Computed values

Crystal	Space group	Method	L*	Color coordinate a*	CIELAB b*	Chroma in the CIE L*a*b* colour space
AlNi2Y2	#65	r²SCAN	80	-1	5	5
IrAmRa2O6	#225	r²SCAN	32	-9	-19	21
Mn2O2Se	#139	r²SCAN	84	0.00	10	10
CaSrSi3	#63	r²SCAN	58	12	-14	19
Zn4Au3Ag4	#44	r²SCAN	91	-1	5	5
Zn2RhLa	#63	r²SCAN	78	0.00	1	1
Ti3Sc	#194	r²SCAN	81	0.00	0.00	0.00
RhNbP	#62	r²SCAN	77	1	1	2